According to scalar-relativistic LDA, a neutral Mn atom interacting with a neutral Au atom in vacuum (pair energy minus the sum of the isolated-atom energies, lowest state found) (remark: not checked against measurements) has a potential energy of interaction with the atoms 0.3 Å apart of 10808.0 eV, a potential energy of interaction with the atoms 0.35 Å apart of 7163.6 eV, a potential energy of interaction with the atoms 0.4 Å apart of 4861.6 eV, a potential energy of interaction with the atoms 0.45 Å apart of 3411.2 eV, a potential energy of interaction with the atoms 0.5 Å apart of 2461.3 eV and a potential energy of interaction with the atoms 0.6 Å apart of 1335.7 eV.
According to r2SCAN+rVV10, Cd-substituted polar orthorhombic HfO2 with Cd on 3.12% of cation sites and 1.56% of the O sites vacant to compensate it (mechanically free, single SQS configuration Hf31CdO63, uniform polarization flip, spacer layers turn polar and polar layers turn into spacers) (remark: not checked against measurements; another path to the same state is lower) has a barrier height for polarization switching of 102.4 meV per formula unit.
According to r2SCAN+rVV10, BaZrO3 with the perovskite structure (I4/mcm symmetry, under stress-free conditions) (remark: not checked against measurements) has a shortest pseudocubic lattice constant of 4.192 Å, a middle pseudocubic lattice constant of 4.192 Å, a longest pseudocubic lattice constant of 4.197 Å, a Vf.u. of 73.77 Å3 and a largest atomic shift from an ideal position of 0.10 Å.
According to G0W0@r2SCAN + r2SCAN relaxation energies, Ru in an interstitial position in cubic TiSrO3 [Pm-3m, #221] (remark: a lower state may be missing; less sure for a partly filled d or f shell; the host's gap is unsure; not converged with the cell's size; not checked against measurements) has a charge-state transition level (+1/0) referenced to the VBM of 2.62 eV.
At the r2SCAN ΔSCF on HSE06 geometries level, the mean line of the regular Si atoms inside the amorphous SiO2 in a stack of SiO2 on strained Si0.75Ge0.25(001) lattice-matched in plane to Si (remark: one small model of the interface; the alloy is an ordered stand-in; the frozen core made Si's shifts 12% too large in test molecules; includes this model's interface dipole) shows a Si 2p core-electron binding energy shift (ΔCEBE), with the Si0.75Ge0.25 interior average set to zero of 4.30 eV.
At the PBEsol + Boltzmann transport with a constant mean free path level, La6Pd13Zn4 [Im-3m] (r2SCAN structure) (remark: the same calculation in r2SCAN missed its lab check) shows a Hall carrier density at 295 K from the absolute value of the average Hall coefficient of 1.57 ×10²² cm⁻³ and a Hall mobility at 295 K divided by the mean free path in nm of 1.40 cm2/V·s.
At the r2SCAN+rVV10 + SOC level, Si substitutional at the Sn site of freestanding single-layer 1T-SnSe2 (remark: one charge is never the lowest in HSE06 (negative U); such values missed their lab check) shows a charge-state transition level (+2/+1) referenced to the VBM of -0.03 eV, a charge-state transition level (+2/+1) under the CBM of 1.11 eV, a CTL (+2/+1) w.r.t. vacuum of -6.32 eV, a charge-state transition level (+1/0) referenced to the VBM of -0.45 eV, a charge-state transition level (+1/0) under the CBM of 1.53 eV and a CTL (+1/0) w.r.t. vacuum of -6.74 eV.
According to r²SCAN, substitutional B on the C site at the Si core of the basal 90° Shockley partial dislocation in hexagonal SiC [P63mc, #186] (4H polytype, Burgers vector 1/3⟨1-100⟩, line along ⟨11-20⟩, glide plane (0001), core structure: glide set, with the single-period reconstruction, one defect per 12.3 Å of line) (remark: not checked against measurements) has a Fermi level above the bulk VBM at which the defect at the core changes between charge states +1 and 0 of 1.15 eV, a Fermi level above the bulk VBM at which the defect at the core changes between charge states 0 and -1 of 1.21 eV and a bulk defect level (0/-1) above Ev of 0.35 eV.
According to r2SCAN+rVV10, Ca-doped monoclinic HfO2 (P21/c) with Ca on 3.12% of cation sites and charge-compensating vacancies on 1.56% of O sites (0 GPa, Hf31CaO63 quasirandom supercell, single configuration) has a mean Bader charge on Ca atoms of 1.57 e, a mean Bader charge on Hf atoms of 2.72 e and a mean Bader charge on O atoms of -1.36 e.
At the harmonic transition-state theory on RPBE//rev-vdW-DF2 level, the reaction Ru(chd)* → Ru* + chd* on Al-terminated RuAl(100) precovered with 9.3 Al per nm² (1.07 nm² cell, chd: 1,3-cyclohexadiene) (remark: only an estimate, as no saddle converged) shows a log₁₀ of the forward rate constant kf (s⁻¹) at 200 °C of -4.8, a log₁₀ of the forward rate constant kf (s⁻¹) at 300 °C of -1.5, a log₁₀ of the forward rate constant kf (s⁻¹) at 400 °C of 0.8 and a log10(k_rev/s⁻¹) at 300 °C, per site at unit coverages of 6.3.
At the r2SCAN+rVV10 level, one K atom on free-standing monolayer 1T-PtSe2 with two Se vacancies, one in each face and as close as they can be (at the transition state for passing through) shows a normal distance to the central plane of the 2D layer of 0.29 Å, a QB(K) of 0.76 e, a Hirshfeld moment on K of 0.02 μB, a total magnetization of 1 μB, a d_min(K–Pt) of 2.82 Å and a d_min(K–Se) of 3.15 Å.
According to RPA@PBEsol//r2SCAN+rVV10, SiH3(NMe2) adsorbed on β-Si3N4(0001) with 6.0 NH2 and 6.0 NH per nm² (associative (non-dissociative) adsorption at 0.67 nm⁻²) (remark: not checked against measurements) has an E_ads (negative for stable adsorption) of -0.28 eV.